scalar-relativistic r2SCAN predicts that a pair of neutral He and Hg atoms in vacuum (energetically most favorable electronic state identified) has a HOMO energy at 0.8 Å of -3.77 eV, a HOMO energy at 0.9 Å of -3.78 eV, a HOMO energy at 1 Å of -3.88 eV, a HOMO energy at 1.1 Å of -4.09 eV, a HOMO energy at 1.2 Å of -4.39 eV and a HOMO energy at 1.3 Å of -4.73 eV.
HSE06 ΔSCF on r2SCAN+rVV10 geometries gives a C atom (bonded to 2 C and N) of intact adsorbed aniline on hydroxylated monoclinic HfO2(-111) surface (2.3 terminal OH/nm², 2.3 bridging OH/nm²) (coverage 0.76 × 10¹⁴ cm⁻²) (remark: not checked against measurements) a C 1s core-electron binding energy shift (ΔCEBE) relative to C bonded to N and 2 C in an isolated aniline molecule of -0.23 eV.
ωB97M-V/C-PCM//B3LYP-D4 predicts that the aq. reaction producing CH3(NH2) + SiF(OH)3 from Si(OH)3(NHCH3) + HF (1 M in pure H2O, no dissociation, no explicit solvent waters) (remark: checked against only a few measurements) has a ΔG at 25 °C of -82.7 kJ mol⁻¹.
ωB97M(2)//PBE0-D3(BJ) gives the gas-phase reaction SnEt4 + HF → SnEt3F + C2H6 (remark: not checked against measurements; the barrier from the reactants' complex may be much higher) an enthalpy of activation at 298 K (one step, relative to separated reactants) of 86.8 kJ mol⁻¹.
optB88-vdW//rev-vdW-DF2 predicts that B2 on the Al/Ir-terminated (110) surface of IrAl (remark: the same calculation in rev-vdW-DF2 missed its lab check) has a formation energy with BH3(g) and H2(g) as reference states of -0.87 eV.
r2SCAN+rVV10 gives the NF3/TiN(100) adsorption system with a bare substrate (non-dissociative adsorption, θ = 0.86 nm⁻²) (remark: the program warned about an electronic state; at best metastable, as a reacted form is lower in r2SCAN+rVV10) an E_def,surf of 0.02 eV, a ΔE_def of the adsorbate of 0.00 eV, an interaction energy between the deformed adsorbate and the deformed surface of -0.53 eV, a nonlocal dispersion component of E_ads of -0.22 eV, a change in zero-point vibrational energy on adsorption of 0.00 eV and an ω_max of the adsorbate (harmonic) of 859 cm⁻¹.
r2SCAN+rVV10 predicts that the reaction Si-Si + NH3 → Si-NH2 + H-Si of one molecule with one Si-Si bond in non-crystalline SiC hydrogenated to 42 at.% H (cell formula Si40C44H60) (at one 2.39 Å bond picked for a low product, with the attacked Si bonded to 1 H, 2 C and 1 Si, and the leaving Si to 2 C and 2 Si at angles of 95°, 115° and 130° to the bond) (remark: the glass is a bond-switching model) has a ΔE_ZPE for the reaction (starting from the free gas and the empty glass) of 0.01 eV.
r2SCAN+rVV10 gives zincblende AlN with 66.7% Sc cation substitution (cell and ions relaxed to zero stress, single Sc32Al16N48 SQS cell) a cell volume divided by the number of cation sites of 25.91 Å^3.